bare Cu(111), ordered monolayer of the sulfonic acid C4H10O3S (R-SO3H → RSO3* + ½ H2, R = butyl), 4.55 molecules per nm², 1 per cell / optB88-vdW on rev-vdW-DF2 geometries (remark: not checked against measurements; noisy by about 0.05 eV) / work function of the uncoated surface: 5.09 eV